PET-OMat-S (machine-learned potential) run on orthorhombic La2PdAs(001) slab [Cmcm], 4.4 Å film finished: surface energy = 0.88 J/m2